First-principles data

| formula | symmetry | case | theory | remark | largest ratio of power factor to scattering time at 300 K [×10¹⁰ W/(m K² s)] | largest ratio of power factor to scattering time at 600 K [×10¹⁰ W/(m K² s)] | largest ratio of power factor to scattering time at 900 K [×10¹⁰ W/(m K² s)] |
|---|---|---|---|---|---|---|---|
| BiCd2O2(AsO4) | Cmc21 | holes | r2SCAN + spin-orbit coupling | The holes are so heavy that they may hop rather than move in bands, which the calculation assumes | 18 | 28 | 32 |
| chalcopyrite MgSiN2 | - | mobile holes (h⁺) | HSE06 + spin-orbit coupling | - | 29 | 56 | 67 |